C-type Y2O3, yttrium vacancy, charge -2, spin 1/2, on the Y site with 6 O at a mean 2.28 Å, about C1 symmetry by DD-PBE0 on HSE06 geometries (remark: this charge is never the stable one) → total oxygen spin population 1.02 electrons, total yttrium spin population -0.02 electrons
monoclinic ZrO2 [P21/c], vacancy of O, charge -1, spin 1/2, on the O site with 4 Zr at a mean 2.21 Å, about C1 symmetry by PBEsol on HSE06 geometries → total oxygen spin population 0.28 electrons, total zirconium spin population 0.72 electrons
α-quartz SiO2 [P3221], platinum at the silicon position, charge 0, spin 1, about C2 symmetry by r2SCAN on HSE06 geometries → total oxygen spin population 1.00 electrons, total platinum spin population 0.99 electrons, total silicon spin population 0.01 electrons
tetragonal SrTiO3 [I4/mcm], titanium vacancy, charge -1, spin 1/2, about C1 symmetry by r2SCAN on HSE06 geometries (remark: this charge is never the stable one; the state is in doubt; some of the distortion may be the host's own) → total oxygen spin population 1.00 electrons, total strontium spin population 0.00 electrons, total titanium spin population 0.00 electrons
tetragonal rutile SnO2, tin vacancy, charge -2, spin 1, about Ci symmetry by PBEsol on HSE06 geometries (remark: this charge is never the stable one) → total oxygen spin population 2.04 electrons, total tin spin population -0.04 electrons
anatase TiO2 [I41/amd], oxygen–titanium divacancy, charge -1, spin 1/2, about Cs symmetry by DD-PBE0 on HSE06 geometries (remark: this charge is never the stable one) → total oxygen spin population 1.06 electrons, total titanium spin population -0.06 electrons
zircon-type ZrSiO4, silicon vacancy, charge -3, spin 1/2, about Cs symmetry by PBEsol on HSE06 geometries (remark: this charge is never the stable one) → total oxygen spin population 1.00 electrons, total silicon spin population 0.01 electrons, total zirconium spin population -0.01 electrons
ZnO, selenium at the oxygen position, charge +1, spin 1/2, about C1 symmetry by PBEsol on HSE06 geometries → total oxygen spin population 0.54 electrons, total selenium spin population 0.27 electrons, total zinc spin population 0.19 electrons
Si, vacancy complexed with interstitial oxygen, charge -1, spin 1/2, about C2v symmetry by DD-PBE0 on HSE06 geometries → total oxygen spin population 0.02 electrons, total silicon spin population 0.98 electrons